DFT results

CaRu2As2 (space group I4/mmm) was studied in WC, where its D(E) averaged from about 0.2 eV below to about 0.2 eV above E_F equals 0.304 states/eV per atom.
BaIrGa2 (space group R-3m) was studied in r²SCAN, where its D(E) averaged from about 0.2 eV below to about 0.2 eV above E_F equals 0.645 states/eV per atom and its mean Fermi speed equals 5.278 10⁵ m/s.